Ti in place of Al at the Σ = 5 (310) symmetric tilt grain boundary (tilt axis [001]) in θ-CuAl2, on an Al site at a distance of 1.6 Å from the grain boundary plane, 1 solute atom per 0.91 nm² of boundary | DFT-r2SCAN (remark: not checked against measurements) | energy change on moving the solute from a substitutional site in bulk CuAl2 to the segregation site 0.07 eV